Calculated properties

Formula & Space group & Case & Functional & Enthalpy of formation [eV per atom] & experiment \\
\hline
TiK2Sb2S6 & P-3 & - & r2SCAN+rVV10 & -1.0 & - \\
B2 OsTi & Pm-3m & - & r²SCAN & -0.8 & - \\
AlNiF7 & P21 & - & r2SCAN+rVV10 & -2.6 & - \\
BiSnW13Ta3 & I4mm & - & r²SCAN & 0.0 & - \\
InAgGeSe2S2 & C2 & - & r²SCAN & -0.5 & - \\
In2Mg3Cl8 & P63mc & - & r2SCAN+rVV10 & -1.8 & - \\
In7ScO12 & C2/c & - & r²SCAN & -2.1 & - \\
W4SbN71 & P1 & non-spin-polarized & HSE06+D3 & 0.7 & - \\
gallium orthoarsenate & Cmcm & - & HSE & -1.5 & GaAsO4 (P3121): formation enthalpy = -240.6 kcal/mol (298 K) \\
Zr3GaN3 & Pbcm & - & r²SCAN & -1.6 & - \\
Ca2Sr2Ba2RbH5S4 & I4/mmm & - & r²SCAN & -1.5 & - \\
Fe10Si6B & P-31m & - & r²SCAN & -0.3 & - \\
silicon carbide & Pmn21 & - & r²SCAN & -0.3 & SiC (phase not stated): formation enthalpy = -65.3 kJ/mol (298 K, marked uncertain) \\
NbCsTe3 & C2221 & - & r2SCAN+rVV10 & -0.8 & - \\
Ag32N15S8O16F & P1 & - & r2SCANh & -0.1 & - \\
Ir2ZnS4 & Pnma & - & r²SCAN & -0.5 & - \\
CdAgBa3S3F3 & Pmmn & - & r²SCAN & -2.6 & - \\
CoReHf2 & Fm-3m & - & r²SCAN & -0.4 & - \\
thallium lead trichloride & Pnma & - & r2SCAN+rVV10 & -1.3 & - \\
CdScHf2N2 & P63/mmc & - & DFT-LDA & -1.5 & - \\
ScFrO2 & P4/nmm & - & r2SCAN+rVV10 & -2.9 & - \\
SnMgCu2Te4 & I-4 & - & r²SCAN & -0.4 & - \\
hcp Xe & P63/mmc & - & rev-vdW-DF2 & -0.2 & - \\
beryllium chromite & Pnma & - & HSE & -2.5 & - \\
Al3BeSiAs5 & P2 & - & HSE & -0.5 & - \\
Al4Ni14Co26PrLiB12 & R3m & - & r²SCAN & -0.2 & - \\
Zr2TlAsSe2 & P-3m1 & - & r2SCAN+rVV10 & -1.2 & - \\
cesium titanium(IV) iodide & Fm-3m & - & r²SCAN & -1.3 & - \\
Be4Pd5P & Cmmm & - & r²SCAN & -0.5 & - \\
InZn2AgS4 & Pmn21 & - & HSE & -0.8 & - \\